Simulation summary

compound  space group  case  method  remark  result
Hf4AuC2S  P-6m2  neutral vacant C site, 32-atom cell  HSE  -  near-Fermi-level density of states (DOS, window half-width ≈ 0.4 eV) 0.368 states/eV per atom
Y2Zn5Si  P2_1/m  Cu on the Zn site (3-fold site), 1 in 20  r2SCAN+SOC  doubtful: it includes the strain energy of another functional's geometry  substitutional energy 0.23 eV
Ru3Ir  P6_3/mmc  Fe on the Ru site, 1 in 18  HISS  -  near-Fermi-level density of states (DOS, window half-width ≈ 0.4 eV) 0.564 states/eV per atom; spin polarisation of the electronic states near the Fermi level 0.23 %; total magnetic moment per cell 2.074 Bohr magnetons; maximum site-projected spin moment 3.693 Bohr magnetons
Hf3Ta2S5Se5  P3m1  neutral vacant Hf site (next to 3 S and 3 Se), 45-atom cell  r²SCAN  -  near-Fermi-level density of states (DOS, window half-width ≈ 0.4 eV) 0.346 states/eV per atom